First-principles data

Calculations on the 13 O atoms (those within 4 Å of the defect) at an O vacancy (charge +2; the missing O was bonded to 1 In and 2 Ga; nearest metals Ga at 2.2 Å, Ga at 2.3 Å, In at 2.5 Å, Ga at 2.8 Å and Ga at 3.6 Å) in non-crystalline In-Ga oxide of metal composition In:Ga = 1:1 with DFT (r2SCAN) (remark: not checked against measurements; a learned potential made the glass; without the cell's charged background, about 0.2 eV higher per unit of positive charge) yield an initial-state contribution to the mean oxygen 1s binding-energy shift from the same atoms in the absence of the defect of 0.45 eV.

With DFT (r2SCAN), we obtain for the 14 non-hydroxyl O atoms (those within 4 Å of the defect) at interstitial H (charge -1; as a hydroxyl; nearest metals Zn at 2.4 Å, Ga at 2.5 Å, In at 2.6 Å, Zn at 2.7 Å and Zn at 2.7 Å) in In-Ga-Zn oxide (amorphous, 1:4:1 metal atomic ratio) (remark: not checked against measurements; a learned potential made the glass; it may ionize in a larger cell; metals trap two of the electrons, and in HSE06 such forms are almost never as stable as charge +1; without the cell's charged background, about 0.2 eV higher per unit of positive charge) an initial-state contribution to the mean oxygen 1s binding-energy shift from the same atoms in the absence of the defect of -0.09 eV.

With DFT (r2SCAN), we obtain for the 10 O atoms (those within 4 Å of the defect) at interstitial H (charge -1; as H on metal; nearest metals Zn at 1.7 Å, Zn at 1.9 Å, In at 2.3 Å, Zn at 2.5 Å and Zn at 3.1 Å) in In-Ga-Zn oxide (amorphous, 5:1:6 metal atomic ratio) (remark: not checked against measurements; a learned potential made the glass; usually not the lowest form at this charge; includes a lasting rearrangement of the glass; without the cell's charged background, about 0.2 eV higher per unit of positive charge) an initial-state contribution to the mean oxygen 1s binding-energy shift from the same atoms in the absence of the defect of 0.08 eV.